Simulation summary

Task: estimate the r2SCAN+rVV10 result for monoclinic (P21/c) HfO2 with Eu on 18.8% of the cation sites and compensating vacancies on 4.69% of the O sites (stress-free, one quasi-random Hf26Eu6O61 cell).
Answer: Eu effective coordination number 6.6, average bond length of Eu 2.321 angstrom, Hf effective coordination number 6.4, average bond length of Hf 2.118 angstrom, O effective coordination number 3.3 and average bond length of O 2.141 angstrom